Computed values

We ran r2SCAN on Mg2Pd5Hg5Te2 in Cmcm, orthorhombic and found that its formation energy is -0.41 eV/atom.

When BiGa(BO3)2 in C2 is calculated with r²SCAN+rVV10, the magnetic moment is 0.00 μB/atom.

We ran r2SCAN on KBa2O(PO4) in I4/mcm, tetragonal and found that its shear modulus is 31 GPa and its Young's modulus is 80 GPa.

When a (010) slab of CaPdInPb in Cmc21, orthorhombic is calculated with the study of adsorption in HSE06 (starting from r²SCAN's structures), the adsorption energy of H by HSE06 is -0.04 eV, the adsorption energy of CO by HSE06 is -0.47 eV and the adsorption energy of H less that of CO by HSE06 is 0.42 eV.